HSE06 ΔSCF on r2SCAN geometries gives the I(Te)-Vac(Cd) associate in zinc-blende cadmium telluride (charge -1, atom: Te with 3 Cd at 2.77 to 2.79 Å, 2.5 Å from the defect) (remark: such values missed their lab check, which had only other elements) a core-level Te 3d binding-energy shift (relative to the perfect crystal) of -0.75 eV.